WMoSe2Te2 (Cm) / rVV10 / calculated smallest direct gap: 0.906 eV
vacancy-ordered double perovskite Rb₂PdBr₆, (110)-oriented surface, 7.3 Å film / r²SCAN+D3(BJ)-ATM / calculated smallest direct gap: 1.101 eV
SrSn₂Se₃ (P3̄m1), (101̄0)-oriented surface, 3.7 Å film / r²SCAN / calculated smallest direct gap: 0.807 eV
ordered HfS₁.₂₅Se₀.₂₅Te₀.₅ (Pm), 2D sheet, 2 layers / HSE06+D3 / calculated smallest direct gap: 0.608 eV
Ge₃AsP₂ (C2/m), 2D sheet, 2 layers / LDA / calculated smallest direct gap: 1.120 eV
MgAuP (P3m1), (112̄0)-oriented surface, 8.2 Å film / HISS+SOC / calculated smallest direct gap: 1.060 eV
CdHg₂SSe₂ (Cmc2₁) / HSE06 / calculated smallest direct gap: 0.587 eV
CsCl₂ (I4/mmm), (110)-oriented surface, 10.0 Å film / r²SCAN / calculated smallest direct gap: 2.622 eV
Ca4ZnO5 (I4), (110) surface, 10.4 Å film / HISS / calculated smallest direct gap: 3.919 eV
Sn₃AsTe₂, (110)-oriented film, about 12 Å thick (on the ordered crystal's own axes), with Hf for the outermost Sn / HSE06 / calculated smallest direct gap: 0.199 eV
Cd₂ZnS₃ (P6₃mc), (101̄0)-oriented surface, 6.9 Å film / r²SCAN / calculated smallest direct gap: 2.102 eV
Li₂RaSiS₄ (I4̄2m), (100)-oriented surface, 9.9 Å film / HSE06 / calculated smallest direct gap: 3.613 eV